First-principles data

With PET-MAD-S 1.6 (machine-learned potential), we obtain for the scandium yttrium nitride ScYN₂ in #156 a bulk modulus of 116 GPa.

Calculations on the yttrium niobium oxide YNbO₄ in #14 with MACE-MPA-0 (machine-learned potential) yield a bulk modulus of 169 GPa.

In the lab, Mg2Sn (Fm-3m) shows a bulk modulus of 41 GPa. With PBE, we obtain for antifluorite Mg₂Sn a bulk modulus of 41 GPa.

Calculations on ordered CdS₀.₅Te₀.₅ in #156 with PET-MAD-S 1.6+D3(BJ) (machine-learned potential) yield a bulk modulus of 49 GPa.